First-principles data

Task: estimate the r²SCAN+rVV10 result for YSrS2 (P4/nmm).
Answer: shear modulus 46 GPa and Young's modulus 114 GPa

Q: What does DFT (r2SCAN) give for Ba6CdNi2W3O18 (P-3m1)?
A: The shear modulus is 70 GPa and the Young's modulus is 179 GPa.